{"formula": "rock-salt HfC", "sg": "Fm-3m", "xc": "LDA", "E_f [eV/atom]": -1.09, "experimental value": "formation enthalpy = -218.8 kJ/mol"}
{"formula": "MnGa", "sg": "#123", "case": "using the TiGa cell parameters", "xc": "PBE", "mean density of states in a window of roughly ±0.2 eV centred on E_F [states/eV per atom]": 0.625, "mean Fermi speed [10⁵ m/s]": 4.274, "spin polarisation near the Fermi level [%]": -28.66, "largest atomic spin magnetic moment [Bohr magnetons]": 2.968}
{"formula": "Co3NiSi8", "sg": "#221", "xc": "PET-OMat-S (machine-learned potential)", "mean atomic volume [Å^3/atom]": 12.8}
{"formula": "cubic BaTiO3", "sg": "Pm-3m", "case": "+1% uniaxial strain along [110], other dimensions held", "xc": "LDA", "calculated band gap E_g [eV]": 1.71, "experimental value": "unstrained BaTiO3 (Pm-3m): band gap = 3.41 eV (thermal gap from high-temperature equilibrium conductivity (above 600 C), conductivity minimum vs PO2)"}
{"formula": "NaNbO3", "sg": "Pm", "xc": "SCAN", "remark": "doubtful: it includes the strain energy of another functional's geometry", "energy per atom referenced to the Pm-3m structure [meV per atom]": -10.59}
{"formula": "cubic perovskite CsPbF3", "xc": "PBE", "E_f [eV/atom]": -2.53}
{"formula": "Pb2ScBiO6", "sg": "#123", "xc": "PBE", "E_f [eV/atom]": -1.54}
{"formula": "CaYScTe2Se2", "sg": "P2/m", "xc": "optB88-vdW", "mean atomic volume [Å^3/atom]": 29.6}